Within r2SCAN+rVV10, the reaction Si-O + H2S → Si-SH + H-O of one molecule with one Si-O bond in a-SiO$_2$ (1 OH per 6 Si, Si$_{36}$O$_{75}$H$_6$ supercell) (one site picked for a low-lying product, d(Si–O) = 1.61 Å, ∠Si–O–Si = 141°, attacked Si bound to 4 O, leaving O to 2 Si) (remark: not checked against measurements; the glass is a bond-switching model) is found to have a relative energy ΔE of the reactant complex (free gas + empty glass = 0) of -0.31 eV.
The reaction Ge-Ge + CH3OH → Ge-OCH3 + H-Ge of one molecule with one Ge-Ge bond in GeSe in the amorphous state (2.52 Å bond (chosen for low TS and low product), Ge attacked with 3 Se and 1 Ge neighbours, leaving Ge with 2 Se and 2 Ge neighbours at 96°, 102° and 140° to the bond) was studied in r2SCAN on r2SCAN+rVV10 geometries (remark: not checked against measurements; a learned potential made the glass), where its relative energy ΔE of the reactant complex (free gas + empty glass = 0) equals 0.37 eV.
Within rev-vdW-DF2 on r2SCAN+rVV10 geometries, the reaction Si-O + CH3OH → Si-OCH3 + H-O of one molecule with one Si-O bond in HfSiO$_4$ in the amorphous state (for cleavage of an individual 1.62 Å Si–O bond chosen for a low-lying transition state, target Si bearing 4 O, departing O shared by 1 Si and 2 Hf at 93° and 171° to that bond) (remark: not checked against measurements; a learned potential made the glass; other bonds change too; the search is unsure in glasses with a metal) is found to have a relative energy ΔE of the reactant complex (free gas + empty glass = 0) of -0.36 eV.
The reaction Si-O + HCl → Si-Cl + H-O of one molecule with one Si-O bond in borosilicate glass with four B to 15 Si (modelled as Si30B8O72) (at one 1.61 Å bond picked as typical, with the attacked Si bonded to 4 O, and the leaving O to 2 Si at an angle of 144° to the bond) was studied in r2SCAN+rVV10 (remark: not checked against measurements; the glass is a bond-switching model), where its relative energy ΔE of the reactant complex (free gas + empty glass = 0) equals -0.41 eV.
Within rev-vdW-DF2 on r2SCAN+rVV10 geometries, the reaction Ge-O + NH3 → Ge-NH2 + H-O of one molecule with one Ge-O bond in GeO$_2$ in the amorphous state (one site chosen for a low-lying TS, d(Ge–O) = 1.75 Å, ∠Ge–O–Ge = 160°, 4 O on the attacked Ge, 2 Ge on the leaving O) (remark: not checked against measurements; a learned potential made the glass) is found to have a relative energy ΔE of the reactant complex (free gas + empty glass = 0) of -1.09 eV.
Within rev-vdW-DF2 on r2SCAN+rVV10 geometries, the reaction Si-O + H2O → Si-OH + H-O of one molecule with one Si-O bond in TiSi$_2$O$_6$ in the amorphous state (at one 1.64 Å bond selected for low product energy, attacked Si coordinated by 4 O, leaving O by 1 Si and 1 Ti, Si–O–Ti angle 140°) (remark: not checked against measurements; a learned potential made the glass; other bonds change too; the search is unsure in glasses with a metal) is found to have a relative energy ΔE of the reactant complex (free gas + empty glass = 0) of -0.99 eV.
Within r2SCAN+rVV10, the reaction Mg-O + HF → Mg-F + H-O of one molecule with one Mg-O bond in MgAl$_2$O$_4$ in the amorphous state (site: one bond selected for low TS energy, length: 1.96 Å, attacked Mg neighbours: 5 O, leaving O neighbours: 2 Al + 1 Mg, angles to the bond at O: 109°, 133°) (remark: not checked against measurements; a learned potential made the glass; other bonds change too; the search is unsure in glasses with a metal) is found to have a relative energy ΔE of the reactant complex (free gas + empty glass = 0) of -0.62 eV.
Within rev-vdW-DF2 on r2SCAN+rVV10 geometries, the reaction Si-Si + HCl → Si-Cl + H-Si of one molecule with one Si-Si bond in a-Si:H with 10 at.% H (H$_{12}$Si$_{108}$ model) (at a representative 2.29 Å bond whose attacked Si binds 1 H and 3 Si and whose leaving Si binds 4 Si at 103°, 113° and 123° to the bond) (remark: not checked against measurements; a learned potential made the glass; some cells of the glass have a lower form) is found to have a relative energy ΔE of the reactant complex (free gas + empty glass = 0) of 0.84 eV.